Calculated properties

## bare TiN(100), tricarbonyl(trimethylenemethane)ruthenium adsorbed on a full inhibitor layer of benzenethiol (bound by PhSH → C6H5S* + ½ H2; 2.8 per nm²), less one molecule per cell,, 1.78 nm² cell
r2SCAN+rVV10 results
remark: not checked against measurements; its electronic state is in doubt
molecular ΔE_ads (negative for binding): -1.04 eV

## W(110) bearing 0.9 terrace Br per nm², etch step *WBr2 + *Br → WBr3(g) (the W is an adatom, and takes Br from the terrace), A = 1.13 nm² per surface cell
transition-state theory on rev-vdW-DF2//r2SCAN+rVV10 results
remark: not checked against measurements; the products lie above the transition state
log10 of the first-order rate constant k (s⁻¹) for crossing the barrier at 25 °C: -9.7
log10 of the first-order rate constant k (s⁻¹) for crossing the barrier at 250 °C: -0.1
log10 of the first-order rate constant k (s⁻¹) for crossing the barrier at 600 °C: 5.0